Computed values

compound  space group  system  method  theoretical bandgap [eV]  measured
ordered ZnS0.5Se0.5  P-4m2  +2.4% uniaxial deformation along [001]  GW (G₀W₀@PBE)  2.35  -
spinel MgRh2O4  Fd-3m  -  DFT (PBEsol)  1.05  -
MgSiO3 perovskite  -  +0.75% uniaxial deformation along [100]  HSE06@PBE  7.73  unstrained MgSiO3 (enstatite, Pbca): band gap = 8.8 eV (300 K, normal-incidence specular reflectance)
GeSnO4  P63mc  -  r2SCAN meta-GGA  2.84  -